{"compound": "bismuth chromium vanadium oxide (Bi₂CrVO₈)", "space_group": "I-4", "method": "r2SCAN+U", "volume [A^3/atom]": 12.7}
{"compound": "gallium tantalum oxide (GaTaO₄)", "space_group": "I4₁md", "method": "HSE06 with spin-orbit coupling where it matters, at 300 K", "electron density-of-states effective mass (HSE06) [m₀]": 1.08}